First-principles data

PBE0-D3(BJ) run on the gas-phase reaction Ti(NMe2)3(dmp) → Ti(NMe2)3 + dmp, dmp: 3-dimethylaminopropyl (remark: not checked against measurements) finished: bond strength as the dissociation enthalpy at T = 298 K = 261.6 kJ mol⁻¹, reaction entropy at 298 K and 1 bar = 241 J/(mol K)
ωB97M-V//PBE0-D3(BJ) run on gas-phase reaction Co(dmamp)2 → Co(dmamp) + dmamp, dmamp: 1-dimethylamino-2-methyl-2-propoxo (remark: not checked against measurements) finished: bond strength as the dissociation enthalpy at T = 298 K = 478.0 kJ mol⁻¹, Gibbs energy change on reaction at 298 K and 1 bar = 403 kJ mol⁻¹, Gibbs energy change on reaction at 500 K and 1 bar = 351 kJ mol⁻¹, Gibbs energy change on reaction at 700 K and 1 bar = 300 kJ mol⁻¹
PBE0-D3(BJ) run on the gas-phase reaction Rh(MeCp)(C4H6) → Rh(MeCp) + butadiene, C4H6: butadiene (remark: not checked against measurements) finished: bond strength as the dissociation enthalpy at T = 298 K = 329.7 kJ mol⁻¹, reaction entropy at 298 K and 1 bar = 213 J/(mol K)
r2SCAN-D4//PBE0-D3(BJ) run on gas-phase reaction MoF5(NH2) → MoF5 + NH2 (remark: not checked against measurements) finished: bond strength as the dissociation enthalpy at T = 298 K = 241.6 kJ mol⁻¹
PBE0-D3(BJ) run on the gas-phase reaction BCl2(NH2) → BCl(NH2) + Cl (remark: not checked against measurements) finished: bond strength as the dissociation enthalpy at T = 298 K = 497.3 kJ mol⁻¹, reaction entropy at 298 K and 1 bar = 143 J/(mol K)
CCSD(T)//PBE0-D3(BJ) run on gas-phase reaction CH4 → CH3 + H finished: bond strength as the dissociation enthalpy at T = 298 K = 436.2 kJ mol⁻¹
CCSD(T)//PBE0-D3(BJ) run on gas-phase reaction InH2(NMe2) → InH(NMe2) + H (remark: not checked against measurements) finished: bond strength as the dissociation enthalpy at T = 298 K = 304.1 kJ mol⁻¹
ωB97M-V//PBE0-D3(BJ) run on gas-phase reaction AsCl2(NiPr2) → AsCl2 + NiPr2 (remark: not checked against measurements) finished: bond strength as the dissociation enthalpy at T = 298 K = 244.7 kJ mol⁻¹, Gibbs energy change on reaction at 298 K and 1 bar = 186 kJ mol⁻¹, Gibbs energy change on reaction at 500 K and 1 bar = 145 kJ mol⁻¹, Gibbs energy change on reaction at 700 K and 1 bar = 105 kJ mol⁻¹